Formula  Symmetry  Method  Result
Ti2Ni3Al  P4/mmm  r2SCAN meta-GGA  Vzz at the Ti nucleus -0.08 ×10²¹ V/m²; electric field gradient asymmetry η at the titanium nucleus 0.00; size of the Ti NMR quadrupolar coupling CQ 0.497 MHz; highest nuclear quadrupole resonance frequency of titanium 0.106 MHz; Vzz at the Al nucleus -0.93 ×10²¹ V/m²; electric field gradient asymmetry η at the aluminum nucleus 0.00
orthorhombic Rh6ZnAl5  Cmmm  r2SCAN meta-GGA  R(450 nm) 48 %; R(550 nm) 48 %; R(633 nm) 49 %; R(650 nm) 50 %
tetragonal Hf2ZrTiN  P4/mmm  r2SCAN meta-GGA  reflectance trough wavelength 440 nm; R at the reflectance dip 44 %
Mg5Zn2  C2/c  r2SCAN meta-GGA  occupation n_3d per Zn atom 10; barycentre of the filled part of the Zn 3d band referenced to the Fermi energy -7.66 eV
rhombohedral ordered ZnTe0.5Se0.5  R3m  r2SCAN+rVV10  mh* (ab plane) 0.33 m_0; hole mass parallel to the c-axis 1.9 m_0
orthorhombic HfZr2Cu3Al3  Amm2  r2SCAN meta-GGA  CIELAB lightness 79; a* value -2; CIE b* 1; C*ab 2
orthorhombic Y3Pt3InSn2  Amm2  r2SCAN meta-GGA  formation energy from the elements -1.2 eV/atom
Sc2Zn2Ga  C2/m  r2SCAN meta-GGA  worst-axis ρ0λ 19.5 ×10⁻¹⁶ Ω m²; spin polarization P of the electric current 0.0 %